## InGaZnO₄ (amorphous), Ga atom (with a share of the trapped electrons; neighbours O at 1.88, 1.90 and 1.92 Å; nearest metal Ga at 2.65 Å; 3.6 Å from the defect) at an O vacancy holding one H (charge -1; as H on metal; the missing O was bonded to 1 In and 2 Zn; nearest metals Zn at 1.9 Å, In at 2.2 Å, Zn at 2.4 Å, Ga at 3.0 Å and Zn at 3.5 Å)
LAK on r2SCAN geometries results
remark: such values missed their lab check; a learned potential made the glass; metals trap two of the electrons, and in HSE06 such forms are almost never as stable as charge +1; the sign means little, as η is near 1
nuclear quadrupole coupling constant C_Q of ⁷¹Ga: -20.7 MHz
EFG asymmetry parameter η: 0.98

## a-InGaZnO (In:Ga:Zn = 2:2:1), Ga atom (bonded to 5 O at 1.88 to 2.10 Å), sample 2, generated by quenching, no defect introduced
LAK on r2SCAN geometries results
remark: such values missed their lab check; a learned potential made the glass
nuclear quadrupole coupling constant C_Q of ⁷¹Ga: 13.9 MHz

## amorphous In-Ga-Zn oxide (In:Ga:Zn = 1:3:2), Ga atom (bonded to 4 O at 1.83 to 1.84 Å), defect-free, quenched sample 2
HSE06 on r2SCAN geometries results
remark: such values missed their lab check; a learned potential made the glass
nuclear quadrupole coupling constant C_Q of ⁷¹Ga: 12.9 MHz

## non-crystalline In-Ga oxide of metal composition In:Ga = 1:1, Ga atom (bonded to 4 O; 3.25 Å from the defect) at an O vacancy (charge +2; the missing O was bonded to 3 In; nearest metals In at 1.9 Å, In at 2.3 Å, In at 2.4 Å, In at 3.1 Å and Ga at 3.2 Å)
LAK on r2SCAN geometries results
remark: such values missed their lab check; a learned potential made the glass
nuclear quadrupole coupling constant C_Q of ⁷¹Ga: -14.8 MHz

## a-InGaZnO (In:Ga:Zn = 3:1:1), Ga atom (bonded to 6 O at 1.86 to 2.16 Å), sample 1, generated by quenching, no defect introduced
LAK on r2SCAN geometries results
remark: such values missed their lab check; a learned potential made the glass
nuclear quadrupole coupling constant C_Q of ⁷¹Ga: -26.0 MHz

## non-crystalline Ga-Zn oxide of metal composition Ga:Zn = 5:1, Ga atom (with a share of the trapped electrons; neighbours O at 1.88, 1.93 and 1.94 Å; nearest metal Ga at 2.47 Å; 2.36 Å from the defect) at interstitial H (charge -1; as a hydroxyl; nearest metals Ga at 2.4 Å, Ga at 2.4 Å, Zn at 2.9 Å, Ga at 2.9 Å and Ga at 3.3 Å)
LAK on r2SCAN geometries results
remark: such values missed their lab check; a learned potential made the glass; metals trap two of the electrons, and in HSE06 such forms are almost never as stable as charge +1
nuclear quadrupole coupling constant C_Q of ⁷¹Ga: -27.0 MHz
EFG asymmetry parameter η: 0.60

## a-InGaZnO (In:Ga:Zn = 2:1:3), Ga atom (bonded to 4 O; 3.34 Å from the defect) at interstitial H (charge +1; as a hydroxyl; nearest metals Ga at 2.4 Å, In at 2.6 Å, In at 2.7 Å, In at 2.8 Å and In at 3.1 Å)
DFT (r2SCAN) results
remark: such values missed their lab check; a learned potential made the glass
nuclear quadrupole coupling constant C_Q of ⁷¹Ga: -20.6 MHz
EFG asymmetry parameter η: 0.27

## a-InGaZnO (In:Ga:Zn = 1:1:4), Ga atom (neighbours O at 1.83, 1.85 and 1.87 Å; H at 1.61 Å; nearest metal Zn at 2.87 Å; 1.61 Å from the defect) at an O vacancy holding two H (charge 0; as two H on metals; the missing O was bonded to 2 Ga and 1 Zn; nearest metals Zn at 1.9 Å, Ga at 1.9 Å, Ga at 2.1 Å, Ga at 3.0 Å and Ga at 3.1 Å)
LAK on r2SCAN geometries results
remark: such values missed their lab check; a learned potential made the glass; includes a lasting rearrangement of the glass
nuclear quadrupole coupling constant C_Q of ⁷¹Ga: -13.5 MHz
EFG asymmetry parameter η: 0.42

## a-InGaZnO (In:Ga:Zn = 3:1:2), Ga atom (bonded to 4 O; 3.91 Å from the defect) at interstitial H (charge +1; as a hydroxyl; nearest metals Zn at 2.3 Å, Zn at 2.4 Å, In at 2.6 Å, In at 2.6 Å and In at 2.8 Å)
DFT (r2SCAN) results
remark: such values missed their lab check; a learned potential made the glass
nuclear quadrupole coupling constant C_Q of ⁷¹Ga: -19.2 MHz
EFG asymmetry parameter η: 0.75

## amorphous Ga2O3, Ga atom (bonded to 5 O; 3.81 Å from the defect) at an O vacancy (charge +2; the missing O was bonded to 3 Ga; nearest metals Ga at 2.6 Å, Ga at 2.8 Å, Ga at 2.8 Å, Ga at 3.0 Å and Ga at 3.2 Å)
LAK on r2SCAN geometries results
remark: such values missed their lab check; a learned potential made the glass; the sign means little, as η is near 1
nuclear quadrupole coupling constant C_Q of ⁷¹Ga: 11.5 MHz

## amorphous In-Ga-Zn oxide (In:Ga:Zn = 1:2:1), Ga atom (with a share of the trapped electrons; neighbours O at 1.84, 1.84 and 1.89 Å; nearest metal In at 2.59 Å; 1.61 Å from the defect) at an O vacancy (charge 0; the missing O was bonded to 1 In, 1 Ga and 1 Zn; nearest metals Ga at 1.6 Å, Zn at 1.8 Å, In at 2.0 Å, Zn at 3.4 Å and Ga at 3.5 Å)
DFT (r2SCAN) results
remark: such values missed their lab check; a learned potential made the glass
nuclear quadrupole coupling constant C_Q of ⁷¹Ga: 11.7 MHz
EFG asymmetry parameter η: 0.57

## amorphous In-Ga-Zn oxide (In:Ga:Zn = 1:1:2), Ga atom (bonded to 4 O; 2.34 Å from the defect) at interstitial H (charge +1; as a hydroxyl; nearest metals Ga at 2.3 Å, Zn at 2.4 Å, Ga at 2.7 Å, Zn at 2.9 Å and Ga at 3.6 Å)
DFT (r2SCAN) results
remark: such values missed their lab check; a learned potential made the glass
nuclear quadrupole coupling constant C_Q of ⁷¹Ga: -17.4 MHz
EFG asymmetry parameter η: 0.43

## a-InGaZnO (In:Ga:Zn = 2:1:2), Ga atom (bonded to 4 O; to 5 O without the defect; 2.19 Å from the defect) at an O vacancy holding one H (charge +1; as H on metal; the missing O was bonded to 1 In, 1 Ga and 2 Zn; nearest metals Zn at 2.0 Å, Zn at 2.0 Å, Ga at 2.2 Å, In at 2.9 Å and Zn at 3.1 Å)
HSE06 on r2SCAN geometries results
remark: such values missed their lab check; a learned potential made the glass; includes a lasting rearrangement of the glass
nuclear quadrupole coupling constant C_Q of ⁷¹Ga: 48.3 MHz

## amorphous In-Ga-Zn oxide (In:Ga:Zn = 1:4:1), Ga atom (with a share of the trapped electrons; neighbours O at 1.86, 1.89 and 1.97 Å; nearest metal In at 2.77 Å; 1.41 Å from the defect) at an O vacancy holding one H (charge -1; as H on metal; the missing O was bonded to 1 In and 2 Ga; nearest metals Ga at 1.4 Å, In at 1.9 Å, Ga at 2.1 Å, In at 3.4 Å and Ga at 3.5 Å)
HSE06 on r2SCAN geometries results
remark: such values missed their lab check; a learned potential made the glass; metals trap two of the electrons, and in HSE06 such forms are almost never as stable as charge +1
nuclear quadrupole coupling constant C_Q of ⁷¹Ga: -18.6 MHz
EFG asymmetry parameter η: 0.75

## a-InGaZnO (In:Ga:Zn = 3:2:1), Ga atom (bonded to 4 O; 3.37 Å from the defect) at an O vacancy (charge +2; the missing O was bonded to 2 In and 1 Zn; nearest metals In at 2.3 Å, In at 2.6 Å, Zn at 2.8 Å, Ga at 2.9 Å and Ga at 3.4 Å)
LAK on r2SCAN geometries results
remark: such values missed their lab check; a learned potential made the glass; the sign means little, as η is near 1
nuclear quadrupole coupling constant C_Q of ⁷¹Ga: 8.4 MHz

## a-InGaZnO (In:Ga:Zn = 2:3:1), Ga atom (bonded to 4 O; 3.56 Å from the defect) at an O vacancy (charge 0; the missing O was bonded to 1 In and 2 Ga; nearest metals In at 1.4 Å, Ga at 2.0 Å, Ga at 2.5 Å, Zn at 3.5 Å and Ga at 3.5 Å)
DFT (r2SCAN) results
remark: such values missed their lab check; a learned potential made the glass
nuclear quadrupole coupling constant C_Q of ⁷¹Ga: 7.4 MHz
EFG asymmetry parameter η: 0.65

## a-InGaZnO (In:Ga:Zn = 5:1:6), Ga atom (bonded to 4 O; 2.83 Å from the defect) at interstitial H (charge -1; as H on metal; nearest metals Zn at 1.7 Å, Zn at 1.7 Å, Ga at 2.8 Å, Zn at 3.0 Å and In at 3.1 Å)
DFT (r2SCAN) results
remark: such values missed their lab check; a learned potential made the glass; usually not the lowest form at this charge
nuclear quadrupole coupling constant C_Q of ⁷¹Ga: 16.1 MHz
EFG asymmetry parameter η: 0.78

## amorphous Ga-Zn oxide (Ga:Zn = 1:1), Ga atom (bonded to 4 O; 3.52 Å from the defect) at interstitial H (charge +1; as a hydroxyl; nearest metals Zn at 2.3 Å, Zn at 2.4 Å, Zn at 2.5 Å, Zn at 2.8 Å and Zn at 3.2 Å)
LAK on r2SCAN geometries results
remark: such values missed their lab check; a learned potential made the glass
nuclear quadrupole coupling constant C_Q of ⁷¹Ga: 13.0 MHz

## non-crystalline In-Ga oxide of metal composition In:Ga = 3:1, Ga atom (bonded to 4 O; 3.14 Å from the defect) at interstitial H (charge -1; as H on metal; nearest metals In at 1.8 Å, In at 1.9 Å, Ga at 3.1 Å, In at 3.2 Å and In at 3.4 Å)
DFT (r2SCAN) results
remark: such values missed their lab check; a learned potential made the glass; usually not the lowest form at this charge; includes a lasting rearrangement of the glass
nuclear quadrupole coupling constant C_Q of ⁷¹Ga: -11.0 MHz
EFG asymmetry parameter η: 0.42

## amorphous In-Ga oxide (In:Ga = 1:2), Ga atom (bonded to 5 O at 1.85 to 2.16 Å), defect-free, quenched sample 1
LAK on r2SCAN geometries results
remark: such values missed their lab check; a learned potential made the glass; the sign means little, as η is near 1
nuclear quadrupole coupling constant C_Q of ⁷¹Ga: -14.8 MHz

## non-crystalline Ga-Zn oxide of metal composition Ga:Zn = 1:5, Ga atom (bonded to 4 O; 2.73 Å from the defect) at interstitial H (charge +1; as a hydroxyl; nearest metals Ga at 2.3 Å, Zn at 2.6 Å, Ga at 2.7 Å, Zn at 2.9 Å and Zn at 3.1 Å)
DFT (r2SCAN) results
remark: such values missed their lab check; a learned potential made the glass
nuclear quadrupole coupling constant C_Q of ⁷¹Ga: 12.8 MHz
EFG asymmetry parameter η: 0.85